Se substituting for S (site 4 of 6) in CdS (Cm) (1 in 24) was studied in PBEsol, where its energy of substitution equals 0.2 eV. Within BEEF-vdW, As substituting for Te in Cd2Zn2Se3Te (C2) (1 in 4) is found to have an energy of substitution of 1.5 eV.